Relaxed structures from a DFT study of the reaction N-Ta(NH2)(NMe2)3* + NH3 → N-Ta(NH2)2(NMe2)2* + HNMe2 (co-reactant's ligand exchange; following N-H* + Ta(NMe2)5 → N-Ta(NMe2)4* + HNMe2 and then N-Ta(NMe2)4* + NH3 → N-Ta(NH2)(NMe2)3* + HNMe2; the grafted Ta is bonded to one NH of the surface) on β-Si3N4(0001) with 6.0 NH2 and 6.0 NH per nm²

They can include metastable forms, forms that only their symmetry keeps from distorting, and reference structures, such as a clean host or a free molecule. Many lattices were held, and may come from another functional. Learned potentials proposed many of the starting structures, and made any amorphous part.

A slab (6 C, 67 H, 74 N, 45 Si and 1 Ta atoms), relaxed in r2SCAN+rVV10 with the first 60 atoms held:
193
Lattice="13.1581 0 0 -6.5791 11.3953 0 0 0 27.5" pbc="T T F"
H 10.907 0.976 6
H 6.859 1.361 6
H 1.971 1.461 6
H 4.328 4.775 6
H 0.28 5.159 6
H 8.55 5.26 6
H -2.251 8.573 6
H 6.859 8.958 6
H 1.971 9.058 6
H 4.546 1.866 6.36
H -0.657 2.727 6.36
H 9.268 3.005 6.359
H -2.033 5.664 6.36
H 5.922 6.525 6.36
H 2.69 6.803 6.359
H 4.546 9.463 6.36
H -0.657 10.323 6.36
H -3.89 10.602 6.359
N 8.772 0 7.197
Si 10.487 0.212 7.197
Si 7.731 1.378 7.197
Si 1.52 2.207 7.197
N -0.203 2.392 7.197
N 4.609 2.426 7.197
N 8.752 2.779 7.197
N 2.193 3.798 7.197
Si 3.908 4.011 7.197
Si 1.152 5.177 7.197
Si 8.099 6.006 7.197
N -1.97 6.225 7.197
N 6.376 6.19 7.197
N 2.173 6.577 7.197
N -4.386 7.597 7.197
Si -2.672 7.809 7.197
Si 7.731 8.975 7.197
Si 1.52 9.804 7.197
N -0.203 9.989 7.197
N 4.609 10.023 7.197
N -4.406 10.375 7.197
N 4.386 0 8.649
N 10.985 1.02 8.649
N 1.97 1.372 8.649
N 6.782 1.406 8.649
Si 5.059 1.591 8.649
Si -1.152 2.42 8.649
Si 9.251 3.586 8.649
N -2.193 3.798 8.649
N 4.406 4.818 8.649
N 0.203 5.205 8.649
N 8.549 5.171 8.649
Si -1.52 5.39 8.649
Si 5.427 6.218 8.649
Si 2.672 7.384 8.649
N 4.386 7.597 8.649
N -2.173 8.617 8.649
N 1.97 8.969 8.649
N 6.782 9.003 8.649
Si 5.059 9.188 8.649
Si -1.152 10.017 8.649
Si -3.908 11.183 8.649
Si 10.491 0.197 10.101
Si 7.742 1.383 10.095
Si 1.504 2.209 10.099
N -0.221 2.389 10.093
N 4.613 2.414 10.087
N 8.764 2.788 10.088
N 2.19 3.802 10.129
Si 3.912 3.997 10.097
Si 1.16 5.196 10.099
Si 8.084 6.012 10.098
N -1.965 6.211 10.093
N 6.357 6.193 10.096
N 2.179 6.602 10.108
N -4.388 7.6 10.128
Si -2.666 7.798 10.099
Si 7.735 8.988 10.1
Si 1.508 9.794 10.131
N -0.215 9.98 10.095
N 4.613 10.004 10.099
N -4.402 10.387 10.088
N 2.195 11.386 10.131
N 1.954 1.372 11.545
N 6.797 1.423 11.535
Si 5.082 1.577 11.539
Si 9.249 3.607 11.539
N 0.215 5.225 11.55
N 8.537 5.182 11.548
N -2.165 8.597 11.549
Si -3.905 11.199 11.541
N 10.981 0.998 11.554
Si -1.166 2.398 11.555
N -2.19 3.798 11.649
N 4.41 4.797 11.552
Si -1.505 5.387 11.554
Si 5.41 6.206 11.556
Si 2.65 7.406 11.587
N 1.928 8.974 11.624
N 6.79 9.017 11.556
Si 5.068 9.183 11.564
Si -1.161 10.004 11.553
N -2.191 11.392 11.622
N 4.376 7.594 11.67
N -0.154 2.408 12.931
N 4.553 2.429 12.913
N 8.733 2.74 12.911
N 6.421 6.22 12.937
N -2.023 6.253 12.94
N -0.186 10.04 12.949
N 4.555 10.059 12.941
N -4.389 10.325 12.921
Si 10.449 0.23 13.023
Si 7.708 1.374 13.011
Si 1.541 2.192 13.01
Si 3.902 3.995 12.999
Si 1.14 5.134 13.008
Si 8.116 6.011 13.008
N 2.172 6.511 12.981
Si -2.684 7.831 13.01
Si 7.736 8.971 13.007
Si 1.498 9.813 13.124
N 8.752 0.013 13.18
N 2.199 3.784 13.169
N -4.387 7.598 13.172
H 4.161 1.794 13.608
H -0.452 3.142 13.581
H -2.476 5.619 13.6
H 2.975 6.365 13.599
H 6.094 6.911 13.614
H -3.63 10.276 13.602
H -0.567 10.697 13.629
H 9.414 2.83 13.656
H 4.236 9.444 13.687
N 2.103 1.364 14.42
N 6.738 1.356 14.399
H 11.891 1.434 14.448
N 4.372 4.872 14.405
N 0.081 4.961 14.36
N 8.668 5.181 14.429
N -2.264 8.758 14.405
N 6.753 8.943 14.423
N 10.979 0.996 14.472
H 5.355 5.092 14.495
H -0.633 5.667 14.472
H 1.985 8.05 14.483
H 1.788 0.412 14.551
H 6.043 2.058 14.588
H 8.258 4.274 14.614
H -1.279 8.922 14.574
H 6.126 9.726 14.561
N 1.857 9.051 14.654
H 10.322 1.531 15.022
H 4.262 7.433 15.009
H 7.045 0.805 15.196
H 0.536 4.757 15.24
H 2.016 1.898 15.275
H 3.991 4.515 15.271
H 8.644 5.758 15.261
H -2.729 8.455 15.251
H 7.251 8.726 15.277
H 0.305 7.108 15.583
H 3.87 11.057 15.916
H 2.35 5.846 16.138
C 4.496 7.634 16.055
H 4.907 8.636 16.135
H 5.272 0.577 16.408
H 5.245 6.895 16.376
H -1.288 7.174 16.351
C -0.202 7.156 16.545
H -1.245 10.205 16.482
Ta 1.782 9.519 16.682
N 3.48 10.585 16.737
N 3.287 7.58 16.873
C -0.857 11.117 16.932
N 0.599 11.164 16.85
H 7.099 1.866 17.137
H -0.009 6.214 17.09
C 2.786 6.222 17.067
N 0.219 8.319 17.287
H 8.705 1.122 17.358
H 3.591 5.538 17.374
C 7.636 0.983 17.515
H 4.069 10.789 17.534
H 2.018 6.234 17.841
H 3.486 7.968 17.799
H -1.197 11.165 17.978
H -1.588 8.328 18.364
C -0.501 8.372 18.538
H 7.451 0.921 18.6
N 2.281 9.383 18.714
H -0.282 9.29 19.083
H -0.257 7.513 19.19
H 2.908 10.025 19.179
H 1.764 8.867 19.412

A slab (6 C, 67 H, 74 N, 45 Si and 1 Ta atoms), relaxed in r2SCAN+rVV10 with the first 60 atoms held:
193
Lattice="13.1581 0 0 -6.5791 11.3953 0 0 0 27.5" pbc="T T F"
H 10.907 0.976 6
H 6.859 1.361 6
H 1.971 1.461 6
H 4.328 4.775 6
H 0.28 5.159 6
H 8.55 5.26 6
H -2.251 8.573 6
H 6.859 8.958 6
H 1.971 9.058 6
H 4.546 1.866 6.36
H -0.657 2.727 6.36
H 9.268 3.005 6.359
H -2.033 5.664 6.36
H 5.922 6.525 6.36
H 2.69 6.803 6.359
H 4.546 9.463 6.36
H -0.657 10.323 6.36
H -3.89 10.602 6.359
N 8.772 0 7.197
Si 10.487 0.212 7.197
Si 7.731 1.378 7.197
Si 1.52 2.207 7.197
N -0.203 2.392 7.197
N 4.609 2.426 7.197
N 8.752 2.779 7.197
N 2.193 3.798 7.197
Si 3.908 4.011 7.197
Si 1.152 5.177 7.197
Si 8.099 6.006 7.197
N -1.97 6.225 7.197
N 6.376 6.19 7.197
N 2.173 6.577 7.197
N -4.386 7.597 7.197
Si -2.672 7.809 7.197
Si 7.731 8.975 7.197
Si 1.52 9.804 7.197
N -0.203 9.989 7.197
N 4.609 10.023 7.197
N -4.406 10.375 7.197
N 4.386 0 8.649
N 10.985 1.02 8.649
N 1.97 1.372 8.649
N 6.782 1.406 8.649
Si 5.059 1.591 8.649
Si -1.152 2.42 8.649
Si 9.251 3.586 8.649
N -2.193 3.798 8.649
N 4.406 4.818 8.649
N 0.203 5.205 8.649
N 8.549 5.171 8.649
Si -1.52 5.39 8.649
Si 5.427 6.218 8.649
Si 2.672 7.384 8.649
N 4.386 7.597 8.649
N -2.173 8.617 8.649
N 1.97 8.969 8.649
N 6.782 9.003 8.649
Si 5.059 9.188 8.649
Si -1.152 10.017 8.649
Si -3.908 11.183 8.649
Si 10.488 0.196 10.098
Si 7.742 1.388 10.097
Si 1.507 2.212 10.097
N -0.217 2.391 10.092
N 4.611 2.414 10.087
N 8.763 2.791 10.092
N 2.191 3.803 10.129
Si 3.912 3.999 10.099
Si 1.159 5.196 10.103
Si 8.084 6.008 10.102
N -1.961 6.209 10.095
N 6.358 6.192 10.097
N 2.179 6.599 10.102
N -4.384 7.599 10.134
Si -2.661 7.796 10.106
Si 7.736 8.985 10.101
Si 1.505 9.797 10.121
N -0.22 9.983 10.095
N 4.616 10.006 10.097
N -4.401 10.387 10.09
N 2.191 11.389 10.125
N 10.982 0.999 11.548
N 1.952 1.378 11.548
N 6.796 1.434 11.542
Si 5.08 1.582 11.538
Si -1.169 2.397 11.544
Si -3.909 11.204 11.538
Si 9.248 3.605 11.551
N -2.189 3.792 11.642
N 4.408 4.797 11.555
N 0.22 5.221 11.561
N 8.531 5.178 11.555
Si -1.501 5.378 11.552
Si 5.409 6.205 11.558
Si 2.656 7.41 11.571
N -2.154 8.584 11.569
N 1.928 8.976 11.6
N 6.794 9.018 11.558
Si 5.07 9.183 11.562
Si -1.164 10.001 11.555
N -2.194 11.392 11.628
N 4.38 7.596 11.657
N -0.159 2.387 12.923
N 4.544 2.435 12.909
N 8.757 2.743 12.934
N -2.03 6.224 12.938
N 6.417 6.214 12.941
N 4.544 10.049 12.939
N -4.402 10.325 12.917
Si 10.456 0.231 13.012
Si 7.721 1.389 13.012
Si 1.536 2.197 13.014
Si 3.895 4.002 13.007
Si 1.151 5.148 13.027
Si 8.111 6.003 13.021
N 2.18 6.512 12.951
Si -2.68 7.802 13.034
Si 7.733 8.96 13.013
N -0.182 10.071 12.953
Si 1.519 9.823 13.094
N 8.755 0.024 13.159
N 2.191 3.783 13.179
N 8.772 7.594 13.184
H -0.479 10.869 13.52
H 4.189 1.8 13.621
H 9.504 2.692 13.627
H -2.513 5.596 13.585
H 2.946 6.445 13.623
H 6.07 6.881 13.631
H 4.124 9.425 13.629
H -3.695 10.393 13.641
H -0.586 2.934 13.662
N 10.903 1.11 14.433
N 2.065 1.363 14.436
N 6.704 1.353 14.39
N 4.361 4.854 14.427
N 8.682 5.178 14.427
H -0.678 5.633 14.447
H 1.853 8.031 14.392
N 6.754 8.934 14.425
H -1.298 9.117 14.374
N 0.227 5.178 14.483
N -2.136 8.553 14.488
H 1.664 0.452 14.616
H 11.897 1.181 14.61
H 6.077 2.121 14.571
H 8.372 4.229 14.584
H 5.345 5.038 14.569
N 1.949 9.035 14.558
H 6.085 9.679 14.562
H 0.215 4.355 15.069
H -2.805 8.986 15.108
H 10.432 0.69 15.233
H 7.062 0.911 15.229
H 2.078 1.929 15.275
H 3.905 4.559 15.28
H 8.67 5.727 15.276
H 7.192 8.644 15.287
H 4.234 6.903 15.433
H -0.445 10.504 15.529
H 4.473 8.642 15.572
H 0.655 6.741 15.817
H -0.549 7.819 15.963
C 4.322 7.731 16.149
N 0.329 7.522 16.397
N 0.134 10.467 16.358
Ta 1.833 9.354 16.629
H 5.239 7.559 16.743
H 11.715 0.101 16.955
H 9.825 1.623 17.038
N 3.16 7.852 17.004
N 3.101 10.898 17.033
H 8.17 0.975 17.066
H -0.411 10.821 17.136
H 2.743 5.784 17.209
H 0.096 7.131 17.304
H 4.869 9.777 17.321
C 9.184 0.817 17.429
C 4.479 10.78 17.479
C 2.987 6.676 17.818
H -0.9 8.957 18.252
H 3.903 6.433 18.38
H 9.177 0.915 18.527
H 2.176 6.826 18.534
N 1.16 9.211 18.572
H 4.565 11.009 18.554
C -0.171 8.963 19.065
H 3.115 9.392 19.327
H -0.248 7.998 19.602
C 2.085 9.332 19.682
H -0.484 9.735 19.789
H 1.874 10.227 20.291
H 2.019 8.465 20.362

A slab (6 C, 67 H, 74 N, 45 Si and 1 Ta atoms), relaxed in r2SCAN+rVV10 with the first 60 atoms held:
193
Lattice="13.1581 0 0 -6.5791 11.3953 0 0 0 27.5" pbc="T T F"
H 10.907 0.976 6
H 6.859 1.361 6
H 1.971 1.461 6
H 4.328 4.775 6
H 0.28 5.159 6
H 8.55 5.26 6
H -2.251 8.573 6
H 6.859 8.958 6
H 1.971 9.058 6
H 4.546 1.866 6.36
H -0.657 2.727 6.36
H 9.268 3.005 6.359
H -2.033 5.664 6.36
H 5.922 6.525 6.36
H 2.69 6.803 6.359
H 4.546 9.463 6.36
H -0.657 10.323 6.36
H -3.89 10.602 6.359
N 8.772 0 7.197
Si 10.487 0.212 7.197
Si 7.731 1.378 7.197
Si 1.52 2.207 7.197
N -0.203 2.392 7.197
N 4.609 2.426 7.197
N 8.752 2.779 7.197
N 2.193 3.798 7.197
Si 3.908 4.011 7.197
Si 1.152 5.177 7.197
Si 8.099 6.006 7.197
N -1.97 6.225 7.197
N 6.376 6.19 7.197
N 2.173 6.577 7.197
N -4.386 7.597 7.197
Si -2.672 7.809 7.197
Si 7.731 8.975 7.197
Si 1.52 9.804 7.197
N -0.203 9.989 7.197
N 4.609 10.023 7.197
N -4.406 10.375 7.197
N 4.386 0 8.649
N 10.985 1.02 8.649
N 1.97 1.372 8.649
N 6.782 1.406 8.649
Si 5.059 1.591 8.649
Si -1.152 2.42 8.649
Si 9.251 3.586 8.649
N -2.193 3.798 8.649
N 4.406 4.818 8.649
N 0.203 5.205 8.649
N 8.549 5.171 8.649
Si -1.52 5.39 8.649
Si 5.427 6.218 8.649
Si 2.672 7.384 8.649
N 4.386 7.597 8.649
N -2.173 8.617 8.649
N 1.97 8.969 8.649
N 6.782 9.003 8.649
Si 5.059 9.188 8.649
Si -1.152 10.017 8.649
Si -3.908 11.183 8.649
Si 10.49 0.199 10.095
Si 7.74 1.385 10.099
Si 1.507 2.208 10.1
N -0.216 2.396 10.09
N 4.614 2.412 10.094
N 8.759 2.789 10.091
N 2.193 3.8 10.131
Si 3.914 3.997 10.099
Si 1.159 5.191 10.099
Si 8.085 6.007 10.101
N -1.964 6.212 10.095
N 6.358 6.195 10.097
N 2.183 6.593 10.098
N -4.388 7.598 10.133
Si -2.665 7.798 10.101
Si 7.735 8.987 10.1
Si 1.507 9.798 10.118
N -0.218 9.982 10.097
N 4.615 10.008 10.096
N -4.401 10.386 10.093
N 2.194 11.39 10.126
N 10.993 1.008 11.535
N 1.958 1.37 11.549
N 6.793 1.412 11.544
Si -1.162 2.412 11.549
N 0.214 5.221 11.55
Si 5.079 1.578 11.55
Si 9.24 3.597 11.555
N 10.961 3.799 11.647
N 4.413 4.803 11.555
N 8.527 5.172 11.553
Si -1.508 5.385 11.557
Si 5.414 6.212 11.556
Si 2.659 7.405 11.563
N -2.168 8.598 11.555
N 1.942 8.972 11.589
N 6.787 9.015 11.556
Si 5.067 9.195 11.563
Si -1.156 10.001 11.562
Si -3.909 11.192 11.554
N -2.192 11.388 11.645
N 4.382 7.603 11.667
N -0.146 2.426 12.921
N 4.579 2.443 12.935
N 8.729 2.734 12.935
N 6.414 6.211 12.944
N -2.018 6.251 12.943
N 2.187 6.501 12.942
N -4.41 10.317 12.936
Si 10.457 0.263 13.001
Si 7.714 1.361 13.014
Si 1.543 2.198 13.011
Si 3.904 4.004 13.002
Si 1.147 5.138 13.004
Si 8.112 5.994 13.018
Si -2.691 7.822 13.011
Si 7.727 8.95 13.006
N -0.165 10.019 12.956
N 4.558 10.072 12.952
Si 1.533 9.804 13.087
N 8.766 0.004 13.154
N 2.204 3.785 13.167
N 8.764 7.585 13.17
H 4.178 1.809 13.627
H 9.497 2.658 13.609
H -0.472 3.12 13.597
H -2.451 5.616 13.617
H 2.972 6.399 13.584
H 6.089 6.899 13.623
H 4.081 9.433 13.591
H -3.644 10.251 13.611
H -0.498 10.73 13.611
H 1.887 7.978 14.348
N 6.738 1.247 14.423
N 10.869 1.252 14.351
N 2.106 1.371 14.421
N 4.354 4.876 14.446
N 0.133 5.031 14.393
N 8.676 5.172 14.426
N -2.277 8.761 14.398
N 6.727 8.891 14.434
H 1.807 0.413 14.543
H 11.846 1.484 14.473
H 5.351 5.055 14.517
H -0.538 5.777 14.516
H -1.306 9.04 14.461
N 1.989 8.981 14.537
H 6.124 9.701 14.523
H 8.401 4.207 14.557
H 6.107 1.989 14.679
H 7.2 0.81 15.214
H 10.458 0.916 15.216
H 2.013 1.899 15.279
H 4.037 4.371 15.268
H 0.643 4.861 15.251
H 8.618 5.702 15.285
H -2.619 8.398 15.279
H 7.291 8.79 15.273
H 4.55 10.41 15.339
H 3.764 6.671 15.601
H 4.812 7.918 15.598
H -0.272 7.807 15.761
N 4.031 7.512 16.117
N 4.052 10.365 16.218
H -0.701 9.839 16.441
H -0.251 6.271 16.631
Ta 2.392 9.242 16.558
C -0.07 7.35 16.732
H 5.755 0.169 16.774
H 4.414 7.194 17.004
H 4.662 10.703 16.951
N 1.119 10.756 16.974
C -0.323 10.634 17.082
H 7.659 1.461 17.24
N 1.29 7.614 17.161
H 9.228 0.683 17.547
H -0.814 7.724 17.456
H 1.809 5.601 17.56
C 8.15 0.564 17.654
C 1.722 6.578 18.071
H 5.262 9.043 18.075
H -0.64 10.422 18.118
H 2.691 6.824 18.509
N 3.206 9.221 18.474
H 7.909 0.533 18.728
H 1.007 6.434 18.897
C 4.567 9.079 18.919
H 1.28 9.34 19.313
H 4.716 8.158 19.516
C 2.325 9.271 19.624
H 4.881 9.912 19.574
H 2.426 8.376 20.264
H 2.552 10.14 20.264

A slab (6 C, 67 H, 74 N, 45 Si and 1 Ta atoms), relaxed in r2SCAN+rVV10 with the first 60 atoms held:
193
Lattice="13.1581 0 0 -6.5791 11.3953 0 0 0 27.5" pbc="T T F"
H 10.907 0.976 6
H 6.859 1.361 6
H 1.971 1.461 6
H 4.328 4.775 6
H 0.28 5.159 6
H 8.55 5.26 6
H -2.251 8.573 6
H 6.859 8.958 6
H 1.971 9.058 6
H 4.546 1.866 6.36
H -0.657 2.727 6.36
H 9.268 3.005 6.359
H -2.033 5.664 6.36
H 5.922 6.525 6.36
H 2.69 6.803 6.359
H 4.546 9.463 6.36
H -0.657 10.323 6.36
H -3.89 10.602 6.359
N 8.772 0 7.197
Si 10.487 0.212 7.197
Si 7.731 1.378 7.197
Si 1.52 2.207 7.197
N -0.203 2.392 7.197
N 4.609 2.426 7.197
N 8.752 2.779 7.197
N 2.193 3.798 7.197
Si 3.908 4.011 7.197
Si 1.152 5.177 7.197
Si 8.099 6.006 7.197
N -1.97 6.225 7.197
N 6.376 6.19 7.197
N 2.173 6.577 7.197
N -4.386 7.597 7.197
Si -2.672 7.809 7.197
Si 7.731 8.975 7.197
Si 1.52 9.804 7.197
N -0.203 9.989 7.197
N 4.609 10.023 7.197
N -4.406 10.375 7.197
N 4.386 0 8.649
N 10.985 1.02 8.649
N 1.97 1.372 8.649
N 6.782 1.406 8.649
Si 5.059 1.591 8.649
Si -1.152 2.42 8.649
Si 9.251 3.586 8.649
N -2.193 3.798 8.649
N 4.406 4.818 8.649
N 0.203 5.205 8.649
N 8.549 5.171 8.649
Si -1.52 5.39 8.649
Si 5.427 6.218 8.649
Si 2.672 7.384 8.649
N 4.386 7.597 8.649
N -2.173 8.617 8.649
N 1.97 8.969 8.649
N 6.782 9.003 8.649
Si 5.059 9.188 8.649
Si -1.152 10.017 8.649
Si -3.908 11.183 8.649
Si 10.491 0.198 10.101
Si 7.739 1.384 10.098
Si 1.505 2.208 10.1
N -0.22 2.389 10.093
N 4.613 2.414 10.089
N 8.763 2.788 10.091
N 2.191 3.8 10.131
Si 3.911 3.997 10.099
Si 1.16 5.194 10.099
Si 8.085 6.01 10.098
N -1.965 6.211 10.092
N 6.359 6.191 10.095
N 2.176 6.6 10.104
N -4.386 7.599 10.13
Si -2.663 7.799 10.102
Si 7.737 8.988 10.098
Si 1.508 9.797 10.127
N -0.217 9.985 10.097
N 4.616 10.007 10.093
N -4.401 10.389 10.092
N 2.194 11.391 10.135
N 6.792 1.427 11.541
Si 5.074 1.583 11.545
Si 9.248 3.604 11.543
N 0.214 5.218 11.547
N 8.535 5.178 11.549
Si -1.504 5.38 11.549
Si 5.067 9.175 11.55
Si -3.908 11.197 11.55
N 10.993 0.994 11.558
N 1.95 1.372 11.552
Si -1.163 2.4 11.554
N 10.967 3.793 11.646
N 4.407 4.801 11.553
Si 5.409 6.207 11.552
Si 2.647 7.41 11.577
N -2.162 8.597 11.556
N 1.938 8.983 11.609
N 6.791 9.013 11.552
Si -1.157 10.006 11.56
N -2.193 11.393 11.635
N 4.374 7.591 11.656
N -0.155 2.419 12.935
N 4.536 2.444 12.913
N 8.735 2.736 12.919
N -2.023 6.241 12.929
N 6.424 6.224 12.929
N -0.171 10.034 12.949
N 4.542 10.035 12.925
N -4.395 10.315 12.931
Si 10.466 0.215 13.02
Si 7.698 1.375 13.016
Si 1.541 2.204 13.014
Si 3.893 4.018 13.008
Si 1.131 5.149 13.013
Si 8.117 6.007 13.01
N 2.158 6.52 12.963
Si -2.671 7.818 13.016
Si 7.736 8.952 13.001
Si 1.519 9.809 13.119
N 8.762 0.026 13.187
N 2.19 3.797 13.183
N -4.379 7.591 13.177
H 4.14 1.808 13.606
H -0.463 3.151 13.582
H -2.437 5.606 13.611
H 2.927 6.45 13.632
H 6.083 6.895 13.618
H 4.118 9.403 13.603
H -3.634 10.266 13.61
H -0.551 10.672 13.648
H 9.399 2.852 13.675
H 11.999 1.308 14.379
N 2.101 1.371 14.421
N 6.686 1.362 14.393
N 4.379 4.9 14.417
N 0.071 5 14.373
N 8.649 5.168 14.434
N -2.234 8.696 14.435
N 6.73 8.92 14.416
N 11.079 0.891 14.495
H 6.006 2.095 14.517
H 5.37 5.101 14.486
H -0.583 5.753 14.536
H 1.803 8.049 14.48
H 6.136 9.737 14.498
H 1.797 0.415 14.551
H 8.215 4.273 14.619
H -1.253 8.874 14.616
N 1.947 9.055 14.605
H 10.497 1.512 15.042
H 0.537 4.728 15.228
H 8.828 0.234 15.291
H 7.067 0.984 15.256
H 2.035 1.902 15.279
H 4.032 4.503 15.281
H 8.625 5.749 15.263
H -2.697 8.364 15.272
H 7.271 8.796 15.266
H 4.626 8.814 15.728
H 2.543 5.946 15.812
H 4.457 10.459 15.754
H 0.984 6.754 16.016
N 1.966 11.379 16.234
N 4.281 9.595 16.282
H -0.575 11.071 16.528
C 1.874 6.413 16.551
Ta 1.952 9.407 16.708
H -1.905 9.92 16.711
H 8.748 0.741 16.874
H 4.836 9.629 17.131
C -0.952 10.257 17.143
N 2.509 7.514 17.235
N 0.014 9.168 17.22
H 1.552 5.625 17.257
H -1.398 7.593 17.339
H 4.463 6.699 17.36
C -0.585 8.054 17.927
H 10.531 0.176 17.958
C 3.646 7.074 18.003
H -1.173 10.651 18.149
H 0.152 7.285 18.154
N 2.59 10.078 18.545
H 4.031 7.9 18.606
H 3.376 6.25 18.683
H -1.031 8.388 18.878
C 3.519 11.134 18.861
H 9.613 0.555 19.426
H 4.35 10.778 19.497
H 1.387 8.683 19.56
C 1.986 9.571 19.761
H 1.334 10.322 20.24
H 2.753 9.295 20.504

A slab (6 C, 67 H, 74 N, 45 Si and 1 Ta atoms), relaxed in r2SCAN+rVV10 with the first 60 atoms held:
193
Lattice="13.1581 0 0 -6.5791 11.3953 0 0 0 27.5" pbc="T T F"
H 10.907 0.976 6
H 6.859 1.361 6
H 1.971 1.461 6
H 4.328 4.775 6
H 0.28 5.159 6
H 8.55 5.26 6
H -2.251 8.573 6
H 6.859 8.958 6
H 1.971 9.058 6
H 4.546 1.866 6.36
H -0.657 2.727 6.36
H 9.268 3.005 6.359
H -2.033 5.664 6.36
H 5.922 6.525 6.36
H 2.69 6.803 6.359
H 4.546 9.463 6.36
H -0.657 10.323 6.36
H -3.89 10.602 6.359
N 8.772 0 7.197
Si 10.487 0.212 7.197
Si 7.731 1.378 7.197
Si 1.52 2.207 7.197
N -0.203 2.392 7.197
N 4.609 2.426 7.197
N 8.752 2.779 7.197
N 2.193 3.798 7.197
Si 3.908 4.011 7.197
Si 1.152 5.177 7.197
Si 8.099 6.006 7.197
N -1.97 6.225 7.197
N 6.376 6.19 7.197
N 2.173 6.577 7.197
N -4.386 7.597 7.197
Si -2.672 7.809 7.197
Si 7.731 8.975 7.197
Si 1.52 9.804 7.197
N -0.203 9.989 7.197
N 4.609 10.023 7.197
N -4.406 10.375 7.197
N 4.386 0 8.649
N 10.985 1.02 8.649
N 1.97 1.372 8.649
N 6.782 1.406 8.649
Si 5.059 1.591 8.649
Si -1.152 2.42 8.649
Si 9.251 3.586 8.649
N -2.193 3.798 8.649
N 4.406 4.818 8.649
N 0.203 5.205 8.649
N 8.549 5.171 8.649
Si -1.52 5.39 8.649
Si 5.427 6.218 8.649
Si 2.672 7.384 8.649
N 4.386 7.597 8.649
N -2.173 8.617 8.649
N 1.97 8.969 8.649
N 6.782 9.003 8.649
Si 5.059 9.188 8.649
Si -1.152 10.017 8.649
Si -3.908 11.183 8.649
Si 10.492 0.198 10.102
Si 7.741 1.389 10.099
Si 1.505 2.21 10.099
N -0.219 2.388 10.092
N 4.618 2.415 10.092
N 8.765 2.789 10.091
N 2.191 3.801 10.122
Si 3.912 3.998 10.097
Si 1.161 5.192 10.099
Si 8.084 6.006 10.101
N -1.963 6.212 10.093
N 6.359 6.193 10.096
N 2.18 6.598 10.103
N -4.387 7.597 10.132
Si -2.666 7.796 10.1
Si 7.737 8.987 10.101
Si 1.504 9.8 10.115
N -0.22 9.986 10.094
N 4.613 10.005 10.098
N -4.401 10.389 10.094
N 2.193 11.39 10.134
N 6.801 1.427 11.55
Si 9.256 3.601 11.549
N 4.406 4.804 11.547
Si -1.176 10.013 11.546
N 4.381 0.009 11.632
N 10.991 0.994 11.557
N 1.952 1.378 11.551
Si 5.082 1.592 11.552
Si -1.16 2.399 11.555
N -2.184 3.794 11.638
N 0.218 5.227 11.551
N 8.534 5.173 11.553
Si -1.501 5.381 11.55
Si 5.413 6.204 11.555
Si 2.656 7.403 11.573
N -2.169 8.598 11.554
N 1.929 8.973 11.595
N 6.793 9.017 11.557
Si 5.071 9.178 11.559
Si -3.914 11.205 11.551
N 4.379 7.593 11.66
N -0.153 2.411 12.934
N 4.575 2.458 12.932
N 8.775 2.724 12.927
N -2.018 6.239 12.933
N 6.421 6.21 12.935
N 4.545 10.041 12.939
N -0.191 10.058 12.931
N -4.399 10.326 12.934
Si 10.469 0.227 13.022
Si 7.73 1.378 13.015
Si 1.543 2.211 13.013
Si 3.901 4.022 13.007
Si 1.141 5.151 13.013
Si 8.115 6.002 13.015
N 2.166 6.534 12.973
Si -2.683 7.811 13.01
Si 7.732 8.963 13.013
N 2.198 3.8 13.146
Si 1.492 9.828 13.057
N 8.765 0 13.186
N 8.771 7.593 13.179
H 4.177 1.828 13.628
H 9.522 2.677 13.622
H -0.487 3.096 13.614
H -2.444 5.605 13.61
H 2.96 6.407 13.608
H 6.075 6.872 13.629
H -3.65 10.298 13.626
H -0.544 10.739 13.604
H 4.201 9.414 13.661
N 10.933 1.109 14.431
N 6.753 1.34 14.415
N 2.115 1.409 14.432
N 4.308 4.928 14.414
N 0.14 5.022 14.41
N 8.677 5.171 14.424
H 1.689 7.966 14.354
N -2.208 8.688 14.422
N 6.739 8.91 14.427
H 11.919 1.328 14.498
H -1.208 8.834 14.502
H 1.784 0.472 14.619
H 6.103 2.088 14.601
H 8.376 4.213 14.553
H 5.284 5.098 14.611
H -0.544 5.742 14.588
N 1.791 8.974 14.556
H 6.107 9.686 14.577
H 7.192 0.951 15.243
H 3.777 4.644 15.232
H 0.648 4.748 15.242
H 10.613 0.622 15.264
H 2.106 1.991 15.262
H 8.608 5.703 15.281
H -2.584 8.312 15.284
H 7.249 8.689 15.273
H 4.303 7.951 15.352
H -0.976 10.234 15.873
H 0.681 6.679 16.26
H 5.413 0.509 16.368
C 4.414 7.815 16.428
Ta 1.795 9.364 16.508
H 4.842 6.814 16.595
C -0.772 10.93 16.684
H 5.164 8.543 16.788
H 2.652 5.571 17.015
H -0.907 6.748 17.04
N 3.299 10.635 16.962
N 0.654 11.013 16.987
H 9.773 0.237 17.085
N 2.603 4.552 17.053
N 3.143 7.951 17.114
C 0.169 6.941 17.187
H 4.199 10.34 17.321
H 7.301 1.682 17.468
H 3.446 4.233 17.521
N 0.408 8.321 17.54
H -1.353 10.61 17.562
H 1.832 4.328 17.675
C 7.437 0.693 17.937
H 0.517 6.252 17.978
H 8.429 0.656 18.387
C 3.321 7.694 18.532
H 3.804 6.719 18.701
H -1.321 8.501 18.744
H 6.703 0.638 18.759
C -0.23 8.646 18.794
H 2.359 7.699 19.049
H 3.966 8.454 19.008
H -0.028 9.68 19.076
H 0.136 7.994 19.606
